adsorbed CH2C(OH)CHCO on Pt(111); rev-vdW-DF2; shortest bond from adsorbate C to surface Pt: 2.00 Å; longest C-C bond length within the adsorbate: 1.52 Å; longest C-O bond length within the adsorbate: 1.38 Å